crystal	space group	system	theory	remark	result
LaHfGe<sub>3</sub>(11-20)	P6<sub>3</sub>/mmc, #194	t<sub>film</sub> = 6.4 Å	GGA-PBEsol	-	electronic density of states near the Fermi level (within about 0.2 eV) 0.547 states/eV per atom
Ca<sub>2</sub>WO<sub>5</sub>(001)	C2, #5	t<sub>film</sub> = 5.4 Å	HSE	-	electron affinity 1.29 eV
Rh<sub>2</sub>PtIn	P4/mmm, #123	-	GGA-PBEsol	-	electronic density of states near the Fermi level (within about 0.4 eV) 0.924 states/eV per atom
Ti<sub>2</sub>TaMoS<sub>8</sub>	Imm2, #44	-	r²SCAN+D3(BJ)	doubtful: it includes the strain energy of another functional's geometry	formation energy -1.27 eV/atom
monoclinic Ba<sub>2</sub>BiTaO<sub>6</sub>	-	Ru<sub>Ta</sub> center, substitution level 1/4	r²SCAN	doubtful	maximum atom-resolved spin moment 1.825 Bohr magnetons
KAg<sub>2</sub>PSe<sub>4</sub>(100)	I-42m, #121	t<sub>film</sub> = 13.7 Å	HSE	-	electron affinity 3.40 eV
EuCrO4	I41/amd	-	HISS	-	magnetic moment 1.17 μ_B/atom
YCuAl2	C2/m	neutral Y vacancy (20-fold site), 36-atom cell	r²SCAN	-	electronic density of states near the Fermi level (within about 0.4 eV) 0.507 states/eV per atom
FeCo<sub>4</sub>Ga<sub>3</sub>	P4/mmm, #123	neutral V<sub>Ga</sub> center (8-fold site), supercell size: 32 atoms	GGA-PBEsol	-	electronic density of states near the Fermi level (within about 0.4 eV) 0.612 states/eV per atom; spin polarization near the Fermi level -9.62 %; maximum atom-resolved spin moment 2.827 Bohr magnetons
CsRbSr<sub>2</sub>Sb<sub>2</sub>	P4mm, #99	-	PET-OMAD-S (machine-learned potential)	-	atomic volume 45.2 Å3/atom
Ba<sub>3</sub>FeSn<sub>2</sub>O<sub>9</sub>	P-3m1, #164	-	GGA-PBEsol	-	electronic density of states near the Fermi level (within about 0.4 eV) 0.153 states/eV per atom; spin polarization near the Fermi level 18.41 %; maximum atom-resolved spin moment 3.105 Bohr magnetons
LaZnAl2Si	I4mm	Hf substituting for La, 1 in 9	AM05	-	electronic density of states near the Fermi level (within about 0.4 eV) 0.471 states/eV per atom
YCuAs2	C2/m	Sb substituting for As (4-fold site), 1 in 16	r²SCAN	doubtful: the cells may differ in a second way, such as a distortion that only some of them made, so their differences needn't come from the stated change	electronic density of states near the Fermi level (within about 0.4 eV) 0.181 states/eV per atom
U2SbN2	I4/mmm	(100) surface, 7.6 Å film	r²SCAN	-	calculated band gap E<sub>g</sub> 0.00 eV
Mg<sub>3</sub>Se<sub>2</sub>Te	Cc, #9	P<sub>Se</sub> center (site 1 of 2), substitution level 1/16	SOGGA11-X	-	calculated HOMO-LUMO gap 2.755 eV; total spin magnetic moment of the cell 1 Bohr magnetons; maximum atom-resolved spin moment 0.315 Bohr magnetons
FeAl	Pm-3m	Ga substituting for Al, 1 in 16	r²SCAN	doubtful: the cells may be in different spin or electronic states, so their differences needn't come from the stated change	electronic density of states near the Fermi level (within about 0.4 eV) 0.625 states/eV per atom; spin polarization near the Fermi level -33.36 %; total spin magnetic moment of the cell 10.69 Bohr magnetons; maximum atom-resolved spin moment 2.033 Bohr magnetons
WPd<sub>4</sub>Au(110)	Pmmm, #47	t<sub>film</sub> = 6.8 Å	r²SCAN	-	electronic density of states near the Fermi level (within about 0.2 eV) 0.573 states/eV per atom
BaSiO<sub>3</sub> (barium metasilicate)	R-3m, #166	-	SevenNet-l3i5+D3(BJ) (machine-learned potential)	-	atomic volume 11.9 Å3/atom
MgIn<sub>2</sub>GeO<sub>6</sub>	R3, #146	neutral V<sub>Mg</sub> center, supercell size: 40 atoms	r²SCAN	-	average outward displacement of the defect's nearest neighbors 0.108 Å; maximum displacement of a host atom from its unrelaxed position 0.253 Å
Rb<sub>2</sub>Tl<sub>3</sub>AgO<sub>2</sub>S	Pmm2, #25	-	r²SCAN	-	mean Tl–neighbor distance (2 nearest neighbors) 2.653 Å
YGaF<sub>6</sub>	Fm-3m, #225	-	vdW-DF2	-	calculated maximum bandgap in the neighbourhood of the Fermi energy 6.450 eV; calculated HOMO-LUMO gap 6.450 eV
Hf<sub>3</sub>Zr<sub>3</sub>TaN<sub>8</sub>	R-3m, #166	neutral V<sub>N</sub> center (5-fold site), supercell size: 30 atoms	r²SCAN	-	average outward displacement of the defect's nearest neighbors 0.036 Å; maximum displacement of a host atom from its unrelaxed position 0.096 Å
Ti<sub>6</sub>RuSi<sub>11</sub>	P1, #1	two widely spaced dopants	LDA	-	electronic density of states near the Fermi level (within about 0.4 eV) 0.510 states/eV per atom
ScMnGe(001)	P4/nmm, #129	t<sub>film</sub> = 13.4 Å	optB86b-vdW	-	magnetic moment 0.70 μ_B/atom